Simulation summary

Formula & Space group & Theory & Volume [Å³ per atom] \\
\hline
rhombohedral GaZn2SbO6 & R3 & r2SCAN & 10.4 \\
tetragonal Hg19Rb5 & I4/m & r2SCAN & 31.5 \\